Relaxed structures from a DFT study of these cases:
- a Ga dangling bond (backed by two As and one O) with added SH near the interface of Al2O3 on Ga-terminated GaAs(001)
- a Ga dangling bond (backed by two As and one O) near the interface of Al2O3 on Ga-terminated GaAs(001)

They can include metastable forms and reference structures, such as a clean host or a free molecule. Learned potentials proposed many of the starting structures, and made any amorphous part.

A periodic cell (Al56As48Ga56H2O95S), relaxed in r2SCAN:
258
Lattice="11.3358 0 0 0 11.3358 0 -0.0466 0.1965 31.2178" pbc="T T T"
Ga 8.667 8.698 0.159
Ga 2.574 8.824 0.238
Ga 8.164 2.747 0.259
O 1.699 4.06 0.27
Ga 5.798 5.502 0.314
Ga 0.134 11.258 0.311
Ga 5.273 0.474 0.5
Ga 2.859 2.901 0.996
As 9.817 4.295 1.376
As 1.262 7.152 1.47
As 7.065 7.266 1.479
As 4.106 10.056 1.706
As 9.896 10.062 1.735
As 1.336 1.327 1.922
As 6.969 1.468 1.879
As 4.369 4.448 1.946
Ga 8.464 5.744 2.905
Ga 11.223 2.971 2.98
Ga 2.698 5.849 3.032
Ga 11.299 8.537 3.043
Ga 5.615 8.608 2.996
Ga 8.454 0.049 3.192
Ga 5.702 2.976 3.324
Ga 2.79 11.344 3.297
As 1.332 4.353 4.44
As 9.853 7.128 4.435
As 9.851 1.569 4.5
As 4.169 7.232 4.456
As 7.003 9.961 4.524
As 4.208 1.512 4.604
As 7.141 4.44 4.558
As 1.325 9.922 4.578
Ga 11.265 0.104 5.899
Ga 2.742 2.95 5.924
Ga 5.601 5.81 5.88
Ga 11.274 5.754 5.891
Ga 8.45 8.539 5.897
Ga 5.63 0.082 5.973
Ga 8.48 2.959 5.963
Ga 2.791 8.58 5.968
As 1.343 1.505 7.34
As 4.201 4.37 7.3
As 1.356 7.158 7.343
As 7.015 7.177 7.349
As 9.858 10.002 7.301
As 7.046 1.531 7.35
As 9.888 4.358 7.367
As 4.195 10.011 7.372
Ga 8.467 0.09 8.727
Ga 5.6 2.95 8.742
Ga 2.798 5.763 8.737
Ga 11.286 8.611 8.743
Ga 2.77 0.094 8.768
Ga 11.273 2.917 8.767
Ga 8.436 5.755 8.762
Ga 5.618 8.602 8.776
As 1.385 4.338 10.124
As 7.055 10.036 10.148
As 4.194 1.524 10.157
As 9.857 1.488 10.183
As 7.019 4.343 10.194
As 4.187 7.187 10.179
As 9.853 7.197 10.152
As 1.361 10.011 10.205
Ga 5.644 0.115 11.549
Ga -0.015 5.778 11.502
Ga 11.285 0.106 11.625
Ga 2.749 2.92 11.56
Ga 8.411 2.876 11.602
Ga 5.609 5.791 11.599
Ga 2.783 8.585 11.637
Ga 8.451 8.624 11.576
As 4.15 4.345 12.943
As 9.937 4.314 12.872
As 1.372 1.532 13.036
As 1.337 7.132 13.021
As 7.005 7.264 13.002
As 4.263 10.047 12.971
As 9.875 9.995 13.031
As 6.986 1.481 13.076
Ga 8.543 5.779 14.163
Ga 2.88 0.128 14.383
Ga 5.453 2.925 14.41
Ga 11.285 2.995 14.434
Ga 2.779 5.703 14.428
Ga 11.312 8.595 14.459
Ga 5.592 8.679 14.518
Ga 8.427 11.35 14.464
As 7.058 4.445 15.482
As 9.854 1.511 15.792
As 9.838 7.069 15.776
As 4.023 7.273 15.792
As 1.567 9.965 15.754
As 4.035 1.596 15.957
As 1.355 4.332 15.963
As 7.1 10 16.065
Ga 5.796 6.047 16.813
Ga 8.194 2.878 16.914
Ga 0.179 0.164 16.95
Ga 5.729 0.371 17.22
Ga 0.111 5.982 17.296
Ga 8.293 8.111 17.331
Ga 2.664 8.551 17.618
Ga 2.25 2.724 17.671
H 5.731 3.376 17.656
S 4.728 4.258 17.825
O 6.903 1.789 17.897
O 6.71 7.281 17.901
O 0.943 7.638 17.896
O 1.203 1.212 18.182
O 11.111 10.392 18.395
O 8.559 3.708 18.482
O 4.264 8.376 18.653
O 4.712 11.154 18.673
O 9.501 8.012 18.825
Al 11.179 8.697 18.81
O 11.102 5.095 18.891
O 2.485 3.732 19.236
O 2.202 9.943 19.236
Al 5.893 7.697 19.538
Al 7.439 2.403 19.57
Al 1.041 11.295 19.555
Al 9.86 3.883 19.711
Al 3.86 9.655 19.841
Al 5.163 0.625 20.122
Al 4.353 3.797 20.107
Al 1.162 4.73 20.057
O 6.338 3.719 20.234
O 6.87 0.695 20.318
O 9.033 2.283 20.322
O 5.142 6.216 20.282
O 1.932 6.472 20.316
O 7.432 6.971 20.33
O 0.131 3.156 20.375
O 6.057 9.309 20.475
Al 8.968 7.682 20.559
O 0.004 8.563 20.594
O 4.311 2.076 20.668
O 10.859 11.269 20.748
Al 7.048 5.304 20.803
O 8.948 4.942 20.88
O 1.797 0.895 20.987
Al 3.567 6.584 21.043
O 8.76 9.362 21.091
O 3.763 8.393 21.207
Al 7.344 10.474 21.228
O 4.187 10.922 21.214
O 3.433 4.671 21.341
Al 9.717 1.127 21.352
Al 0.639 7.052 21.426
Al 0.857 2.24 21.649
O 0.265 5.284 21.628
Al 10.416 9.788 21.591
Al 3.324 1.129 21.841
O 9.899 7.149 22.071
O 8.553 0.234 22.229
Al 4.997 9.257 22.252
Al 9.934 5.272 22.386
O 10.756 1.816 22.631
O 6.755 5.266 22.564
O 2.166 2.763 22.765
O 6.456 10.325 22.852
O 3.571 6.514 22.967
O 1.073 7.667 23.032
Al 3.084 4.472 23.053
O 6.019 7.879 23.066
O 6.677 2.115 23.268
O 9.013 3.853 23.313
O 10.772 9.694 23.32
Al 5.405 6.19 23.391
O 3.984 0.858 23.472
Al 7.213 3.816 23.499
O 3.721 9.398 23.633
O 4.693 4.332 23.72
Al 7.649 0.353 23.76
Al 10.657 7.611 23.825
Al 2.675 7.892 23.793
Al 9.834 2.459 24.003
O 10.637 5.816 24.017
Al 7.127 8.866 24.1
O 1.501 0.702 24.259
Al 5.337 1.642 24.285
O 2.064 4.427 24.547
Al 0.381 10.688 24.471
Al 3.082 10.889 24.483
Al 1.549 2.58 24.594
O 8.247 10.191 24.563
O 8.773 7.809 24.693
O 8.759 1.394 24.848
O 11.167 3.086 24.947
O 5.323 6.281 25.142
O 1.752 9.72 25.053
O 6.417 0.496 25.215
O 6.865 4.218 25.173
Al 10.88 4.802 25.39
Al 5.061 4.443 25.499
O 2.333 7.185 25.477
Al 9.481 9.388 25.501
O 4.729 2.633 25.584
O 11.021 8.166 25.572
O 6.124 8.96 25.649
O 10.604 10.788 25.821
Al 2.26 5.456 26.003
O 3.983 11.389 25.962
Al 1.337 8.465 26.236
O 9.415 5.135 26.337
Al 7.789 1.157 26.42
O 2.036 2.303 26.367
Al 5.879 7.344 26.387
Al 5.649 10.529 26.384
Al 8.986 7.107 26.504
Al 3.707 1.724 26.625
Al 7.644 4.575 26.722
O 3.745 4.86 26.683
O 0.643 5.225 26.727
O 7.369 6.514 26.861
O 7.932 2.782 27.054
O 8.888 8.92 27.102
O 4.614 7.235 27.609
Al 10.543 11.09 27.551
O 6.684 11.499 27.622
O 9.081 0.686 27.812
Al 0.873 2.301 27.766
O 6.048 4.534 27.777
O 2.09 9.01 27.768
O 4.837 9.839 27.867
O 0.709 0.556 28.016
O 10.686 3.164 27.99
O 9.978 6.924 27.994
Al 10.426 5.178 28.087
O 4.352 1.677 28.243
Al 4.505 5.541 28.279
Al 9.029 2.649 28.433
Al 3.748 8.542 28.405
O 11.015 9.706 28.514
O 8.635 4.518 28.739
Al 9.668 8.55 28.764
Al 4.838 11.315 28.788
Al 1.426 10.353 28.918
O 1.862 2.833 29.125
O 3.071 5.357 29.194
Al 7.702 11.457 29.219
Al 6.958 4.863 29.273
O 3.025 11.285 29.307
Al 3.135 1.714 29.55
O 0.115 5.346 29.579
O 5.709 6.047 29.723
O 8.43 9.842 29.715
Al 1.718 4.561 29.813
O 8.299 1.849 29.886
O 3.525 8.473 30.085
O 6.02 11.452 30.098
H 10.787 0.968 30.395
O 9.789 7.725 30.47
O 1.172 10.139 30.707
O 6.901 4.218 30.909
O 3.939 1.969 31.073
Ga 10.863 6.26 31.131

A periodic cell (Al56As48Ga56H2O95S, charge +1, net moment 1 μB), relaxed in r2SCAN:
258
Lattice="11.3358 0 0 0 11.3358 0 -0.0466 0.1965 31.2178" pbc="T T T"
Ga 8.662 8.699 0.154
Ga 2.571 8.826 0.233
Ga 8.156 2.748 0.254
O 1.688 4.065 0.28
Ga 5.789 5.51 0.306
Ga 0.129 11.258 0.304
Ga 5.268 0.478 0.496
Ga 2.853 2.902 0.992
As 9.81 4.299 1.373
As 1.253 7.159 1.468
As 7.057 7.273 1.479
As 4.096 10.064 1.707
As 9.888 10.067 1.733
As 1.328 1.33 1.919
As 6.96 1.476 1.88
As 4.361 4.455 1.942
Ga 8.456 5.752 2.897
Ga 11.216 2.978 2.971
Ga 2.688 5.857 3.021
Ga 11.291 8.544 3.038
Ga 5.608 8.616 2.99
Ga 8.447 0.056 3.186
Ga 5.693 2.985 3.319
Ga 2.782 11.352 3.295
As 1.321 4.364 4.435
As 9.843 7.138 4.432
As 4.158 7.242 4.449
As 9.842 1.579 4.495
As 6.994 9.973 4.521
As 4.196 1.525 4.603
As 7.131 4.452 4.555
As 1.316 9.932 4.577
Ga 11.254 0.117 5.896
Ga 2.729 2.966 5.922
Ga 5.59 5.826 5.877
Ga 11.263 5.766 5.889
Ga 8.442 8.552 5.894
Ga 5.621 0.093 5.97
Ga 8.47 2.971 5.96
Ga 2.783 8.59 5.966
As 1.329 1.52 7.336
As 7.035 1.546 7.348
As 4.186 4.391 7.295
As 1.345 7.172 7.339
As 7.003 7.194 7.345
As 9.846 10.017 7.3
As 9.875 4.372 7.364
As 4.184 10.026 7.369
Ga 8.456 0.107 8.734
Ga 5.588 2.972 8.739
Ga 2.785 5.781 8.746
Ga 11.276 8.627 8.746
Ga 2.757 0.112 8.77
Ga 11.259 2.931 8.772
Ga 8.424 5.773 8.764
Ga 5.608 8.62 8.781
As 4.178 1.552 10.149
As 1.367 4.355 10.126
As 9.842 7.215 10.148
As 9.841 1.507 10.187
As 7.005 4.363 10.191
As 4.175 7.21 10.181
As 1.349 10.03 10.202
As 7.04 10.056 10.152
Ga 11.301 5.793 11.515
Ga 11.273 0.122 11.636
Ga 5.63 0.153 11.552
Ga 2.733 2.94 11.572
Ga 8.392 2.898 11.616
Ga 5.597 5.812 11.609
Ga 8.442 8.64 11.582
Ga 2.773 8.613 11.651
As 9.911 4.337 12.884
As 4.134 4.369 12.947
As 1.351 1.556 13.041
As 1.326 7.149 13.015
As 6.997 7.282 13.001
As 9.86 10.015 13.032
As 4.245 10.098 12.968
As 6.963 1.514 13.084
Ga 8.514 5.789 14.2
Ga 2.865 0.17 14.416
Ga 5.427 2.963 14.443
Ga 2.768 5.731 14.446
Ga 11.258 3.013 14.451
Ga 11.3 8.607 14.462
Ga 5.599 8.734 14.498
Ga 8.413 11.379 14.471
As 7.023 4.463 15.524
As 4.034 7.338 15.747
As 1.552 9.976 15.748
As 9.824 1.535 15.803
As 9.837 7.082 15.78
As 4.031 1.634 15.994
As 1.345 4.335 15.966
As 7.096 10.027 16.061
Ga 5.81 6.126 16.808
Ga 8.133 2.884 16.943
Ga 0.136 0.154 16.951
Ga 5.723 0.388 17.246
Ga 0.1 5.98 17.316
Ga 8.31 8.142 17.346
Ga 2.659 8.573 17.635
Ga 2.217 2.684 17.679
O 6.874 1.792 17.911
S 4.517 4.603 17.895
O 6.715 7.345 17.904
O 0.952 7.631 17.893
H 3.503 5.452 18.097
O 1.172 1.188 18.174
O 11.097 10.376 18.391
O 8.546 3.712 18.492
O 4.245 8.346 18.674
O 4.699 11.136 18.675
O 9.52 8.005 18.824
Al 11.193 8.688 18.82
O 11.106 5.078 18.899
O 2.189 9.925 19.222
O 2.472 3.637 19.259
Al 7.41 2.4 19.573
Al 5.915 7.708 19.566
Al 1.023 11.284 19.558
Al 9.843 3.871 19.725
Al 3.838 9.629 19.865
Al 5.157 0.588 20.135
Al 4.361 3.75 20.127
Al 1.158 4.696 20.076
O 6.3 3.73 20.198
O 6.863 0.68 20.323
O 9.006 2.277 20.329
O 1.936 6.444 20.313
O 7.461 6.965 20.307
O 0.114 3.134 20.38
O 5.186 6.259 20.378
O 6.05 9.307 20.486
Al 8.989 7.673 20.562
O 0.012 8.556 20.6
O 4.316 2.044 20.681
O 10.845 11.263 20.74
Al 7.022 5.318 20.807
O 8.938 4.931 20.891
O 1.79 0.875 20.982
Al 3.569 6.578 21.062
O 8.761 9.35 21.093
O 3.737 8.387 21.229
Al 7.345 10.464 21.242
O 4.167 10.899 21.222
O 3.435 4.656 21.328
Al 9.703 1.122 21.352
Al 0.638 7.034 21.433
O 0.268 5.262 21.636
Al 10.415 9.784 21.598
Al 0.847 2.216 21.653
Al 3.311 1.113 21.853
O 9.914 7.135 22.069
O 8.55 0.219 22.234
Al 4.988 9.248 22.271
Al 9.931 5.255 22.394
O 10.749 1.797 22.635
O 6.763 5.252 22.57
O 2.168 2.743 22.756
O 6.449 10.317 22.859
Al 3.084 4.457 23.048
O 3.563 6.493 22.971
O 1.074 7.652 23.036
O 6.017 7.869 23.068
O 6.676 2.102 23.269
O 9.014 3.837 23.321
O 10.775 9.687 23.323
Al 5.406 6.177 23.386
O 3.983 0.839 23.477
Al 7.216 3.802 23.506
O 3.72 9.381 23.65
O 4.695 4.317 23.708
Al 7.647 0.342 23.768
Al 10.66 7.599 23.832
Al 2.673 7.876 23.8
Al 9.834 2.443 24.011
O 10.634 5.804 24.022
Al 7.127 8.853 24.106
O 1.5 0.693 24.261
Al 5.335 1.628 24.286
O 2.07 4.409 24.544
Al 0.38 10.679 24.479
Al 3.08 10.876 24.496
Al 1.55 2.568 24.599
O 8.246 10.178 24.565
O 8.772 7.797 24.694
O 8.755 1.384 24.856
O 11.168 3.073 24.949
O 5.316 6.268 25.138
O 1.748 9.713 25.065
O 6.416 0.486 25.221
O 6.856 4.204 25.176
Al 10.873 4.789 25.394
Al 5.051 4.432 25.491
O 2.329 7.173 25.482
Al 9.48 9.378 25.505
O 4.721 2.623 25.579
O 11.019 8.158 25.576
O 6.121 8.948 25.652
O 10.598 10.781 25.825
Al 2.257 5.442 26.001
O 3.982 11.379 25.971
Al 1.335 8.454 26.244
O 9.409 5.123 26.343
Al 7.783 1.153 26.428
O 2.034 2.293 26.373
Al 5.871 7.331 26.386
Al 5.647 10.517 26.388
Al 8.98 7.095 26.506
Al 3.706 1.716 26.628
Al 7.635 4.566 26.722
O 3.743 4.848 26.685
O 0.641 5.212 26.728
O 7.362 6.503 26.859
O 7.929 2.777 27.062
O 8.882 8.91 27.105
O 4.606 7.223 27.609
Al 10.539 11.085 27.554
O 6.675 11.495 27.63
O 9.075 0.678 27.822
Al 0.871 2.295 27.77
O 6.05 4.526 27.789
O 2.09 9 27.776
O 4.839 9.827 27.874
O 0.705 0.55 28.021
O 10.684 3.157 27.995
O 9.974 6.914 27.997
Al 10.422 5.168 28.09
O 4.352 1.674 28.246
Al 4.506 5.528 28.279
Al 9.027 2.647 28.44
Al 3.749 8.532 28.411
O 11.012 9.699 28.516
O 8.641 4.512 28.755
Al 9.666 8.542 28.76
Al 4.842 11.311 28.785
Al 1.425 10.35 28.915
O 1.856 2.824 29.135
O 3.088 5.333 29.215
Al 7.701 11.454 29.221
Al 6.964 4.869 29.277
O 3.026 11.279 29.31
Al 3.134 1.708 29.549
O 0.119 5.344 29.58
O 5.718 6.06 29.722
O 8.427 9.839 29.718
Al 1.719 4.554 29.819
O 8.296 1.847 29.894
O 3.528 8.46 30.094
O 6.018 11.45 30.104
H 10.775 0.972 30.398
O 9.784 7.722 30.473
O 1.168 10.14 30.707
O 6.896 4.225 30.916
O 3.932 1.969 31.077
Ga 10.86 6.259 31.122

A periodic cell (Al56As48Ga56H2O95S, charge +2), relaxed in r2SCAN:
258
Lattice="11.3358 0 0 0 11.3358 0 -0.0466 0.1965 31.2178" pbc="T T T"
Ga 8.659 8.701 0.146
Ga 8.154 2.749 0.243
Ga 2.573 8.827 0.224
O 1.68 4.066 0.289
Ga 5.786 5.513 0.296
Ga 0.129 11.256 0.297
Ga 5.268 0.479 0.488
Ga 2.853 2.902 0.986
As 9.811 4.3 1.365
As 1.252 7.159 1.46
As 7.056 7.275 1.475
As 4.096 10.065 1.702
As 9.889 10.066 1.73
As 1.329 1.327 1.917
As 6.96 1.477 1.876
As 4.361 4.456 1.936
Ga 8.457 5.753 2.887
Ga 11.216 2.981 2.961
Ga 2.686 5.857 3.011
Ga 11.293 8.544 3.03
Ga 5.609 8.617 2.983
Ga 8.448 0.057 3.178
Ga 5.694 2.985 3.311
Ga 2.785 11.351 3.292
As 1.32 4.364 4.426
As 9.844 7.138 4.424
As 4.157 7.242 4.44
As 9.843 1.58 4.488
As 7.132 4.452 4.546
As 6.995 9.974 4.514
As 4.197 1.526 4.597
As 1.318 9.93 4.57
Ga 11.254 0.117 5.892
Ga 2.728 2.968 5.918
Ga 5.591 5.827 5.872
Ga 11.263 5.766 5.886
Ga 8.444 8.553 5.89
Ga 5.623 0.093 5.967
Ga 8.47 2.971 5.955
Ga 2.786 8.588 5.964
As 1.33 1.52 7.328
As 7.036 1.546 7.341
As 4.188 4.391 7.287
As 1.346 7.171 7.332
As 7.005 7.194 7.337
As 9.847 10.017 7.294
As 9.876 4.371 7.358
As 4.185 10.025 7.364
Ga 8.457 0.107 8.734
Ga 5.591 2.974 8.738
Ga 2.788 5.781 8.746
Ga 11.277 8.626 8.746
Ga 2.758 0.113 8.769
Ga 11.26 2.93 8.772
Ga 8.424 5.773 8.765
Ga 5.61 8.62 8.78
As 4.181 1.552 10.143
As 1.37 4.353 10.12
As 9.843 7.213 10.143
As 7.043 10.054 10.146
As 9.843 1.506 10.183
As 7.008 4.362 10.187
As 4.177 7.21 10.176
As 1.35 10.029 10.196
Ga 11.303 5.791 11.517
Ga 11.275 0.119 11.64
Ga 5.633 0.153 11.554
Ga 2.737 2.939 11.576
Ga 8.395 2.897 11.621
Ga 5.599 5.812 11.614
Ga 8.444 8.639 11.586
Ga 2.775 8.614 11.653
As 9.915 4.335 12.881
As 4.137 4.37 12.945
As 1.354 1.554 13.037
As 1.329 7.148 13.01
As 6.999 7.281 12.998
As 9.862 10.014 13.03
As 4.248 10.095 12.963
As 6.966 1.513 13.082
Ga 8.519 5.787 14.207
Ga 2.87 0.167 14.424
Ga 5.43 2.962 14.451
Ga 11.262 3.012 14.456
Ga 2.773 5.736 14.455
Ga 11.302 8.604 14.468
Ga 5.598 8.731 14.506
Ga 8.415 11.375 14.48
As 7.022 4.466 15.521
As 1.556 9.969 15.745
As 9.829 1.533 15.8
As 9.842 7.081 15.781
As 4.031 7.347 15.751
As 4.034 1.635 15.992
As 1.348 4.335 15.962
As 7.095 10.023 16.062
Ga 5.804 6.123 16.817
Ga 8.141 2.89 16.947
Ga 0.139 0.151 16.959
Ga 5.732 0.393 17.258
Ga 0.106 5.982 17.328
Ga 8.306 8.131 17.356
Ga 2.211 2.684 17.69
Ga 2.642 8.598 17.683
O 6.885 1.796 17.905
S 4.517 4.595 17.889
O 6.712 7.338 17.906
O 0.943 7.641 17.894
H 3.5 5.443 18.087
O 1.176 1.182 18.174
O 11.105 10.37 18.391
O 8.557 3.721 18.488
O 4.249 8.351 18.668
O 4.703 11.154 18.68
O 9.509 7.997 18.829
Al 11.176 8.684 18.829
O 11.115 5.08 18.902
O 2.21 9.93 19.218
O 2.474 3.645 19.252
Al 7.413 2.398 19.578
Al 5.906 7.7 19.574
Al 1.027 11.279 19.568
Al 9.851 3.872 19.728
Al 3.87 9.639 19.87
Al 5.153 0.608 20.145
Al 4.367 3.769 20.138
Al 1.169 4.702 20.089
O 6.304 3.732 20.194
O 6.861 0.689 20.319
O 9.013 2.277 20.322
O 1.928 6.46 20.311
O 7.449 6.962 20.312
O 0.122 3.137 20.381
O 5.168 6.246 20.37
O 6.042 9.313 20.47
Al 8.978 7.669 20.574
O 0.008 8.563 20.603
O 4.312 2.061 20.691
O 10.843 11.261 20.738
Al 7.033 5.31 20.812
O 8.942 4.932 20.89
O 1.79 0.874 20.982
Al 3.559 6.586 21.067
O 8.754 9.348 21.091
O 3.746 8.393 21.226
Al 7.338 10.465 21.239
O 4.17 10.911 21.224
O 3.403 4.66 21.324
Al 9.702 1.122 21.352
Al 0.63 7.038 21.438
O 0.271 5.264 21.641
Al 10.405 9.786 21.604
Al 0.845 2.214 21.656
Al 3.306 1.124 21.863
O 9.915 7.134 22.069
O 8.548 0.217 22.229
Al 4.984 9.248 22.285
Al 9.933 5.253 22.4
O 10.745 1.796 22.634
O 6.761 5.248 22.57
O 2.168 2.737 22.758
O 6.446 10.316 22.854
Al 3.073 4.46 23.05
O 3.558 6.498 22.97
O 1.07 7.655 23.041
O 6.018 7.867 23.065
O 6.674 2.099 23.266
O 9.014 3.836 23.32
O 10.771 9.686 23.326
Al 5.402 6.176 23.385
O 3.981 0.836 23.482
Al 7.215 3.798 23.506
O 4.688 4.321 23.7
O 3.716 9.38 23.654
Al 7.646 0.339 23.767
Al 10.658 7.599 23.839
Al 2.667 7.877 23.81
Al 9.832 2.441 24.013
O 10.633 5.803 24.025
Al 7.13 8.845 24.108
O 1.498 0.69 24.263
Al 5.334 1.625 24.286
O 2.064 4.407 24.546
Al 0.378 10.677 24.483
Al 3.076 10.875 24.501
Al 1.548 2.564 24.604
O 8.244 10.175 24.561
O 8.771 7.795 24.694
O 8.752 1.382 24.855
O 11.166 3.071 24.951
O 5.31 6.267 25.137
O 1.746 9.709 25.069
O 6.415 0.484 25.221
O 6.849 4.201 25.174
Al 10.871 4.786 25.397
Al 5.043 4.431 25.484
O 2.324 7.17 25.487
Al 9.477 9.378 25.506
O 4.717 2.624 25.574
O 11.016 8.157 25.582
O 6.12 8.944 25.65
O 10.594 10.781 25.827
Al 2.254 5.439 26.004
O 3.981 11.378 25.975
Al 1.332 8.452 26.25
O 9.407 5.121 26.344
Al 7.779 1.154 26.427
O 2.034 2.292 26.376
Al 5.867 7.328 26.386
Al 5.646 10.513 26.385
Al 8.978 7.092 26.506
Al 3.706 1.717 26.627
Al 7.629 4.565 26.717
O 3.74 4.845 26.688
O 0.638 5.209 26.732
O 7.36 6.499 26.857
O 7.93 2.778 27.062
O 8.878 8.907 27.105
O 4.602 7.218 27.609
Al 10.537 11.086 27.555
O 6.669 11.496 27.631
O 9.07 0.677 27.824
Al 0.871 2.295 27.773
O 6.053 4.523 27.794
O 2.09 8.998 27.782
O 4.841 9.823 27.875
O 0.704 0.55 28.024
O 10.685 3.156 27.997
O 9.972 6.912 27.999
Al 10.424 5.166 28.089
O 4.353 1.676 28.245
Al 4.51 5.523 28.279
Al 9.028 2.649 28.439
Al 3.751 8.53 28.412
O 11.01 9.7 28.517
O 8.649 4.51 28.767
Al 9.666 8.541 28.755
Al 4.848 11.312 28.777
Al 1.426 10.351 28.91
O 1.853 2.821 29.143
O 3.108 5.314 29.237
Al 7.702 11.455 29.216
Al 6.971 4.874 29.276
O 3.03 11.276 29.312
Al 3.136 1.705 29.547
O 0.126 5.346 29.578
O 5.731 6.072 29.719
O 8.426 9.84 29.719
Al 1.723 4.55 29.823
O 8.298 1.847 29.895
O 3.535 8.451 30.098
O 6.019 11.451 30.103
H 10.773 0.979 30.402
O 9.784 7.724 30.473
O 1.169 10.141 30.706
O 6.893 4.229 30.918
O 3.93 1.968 31.079
Ga 10.859 6.262 31.11
